| formula | space group | method | remark | result |
|---|---|---|---|---|
| MgPb3Se2Te2 | Cmm2, no. 35 | HSE06 | - | calculated direct gap Eg,dir 1.053 eV |
| UFeS3 | Cmcm | r2SCAN | doubtful: it relaxed to a cell whose proportions differ from the given one's by over 8% | ΔHf -1.3 eV atom⁻¹ |